Simulation summary

PET-MAD, in a cluster expansion on structures that the potential relaxed and DFT didn't gives ZnCaSi [P-6m2] (pair: Si Zn) (remark: not scaled to DFT) an ordering energy by a learned potential's cluster expansion, scaled to DFT of 52 meV per atom.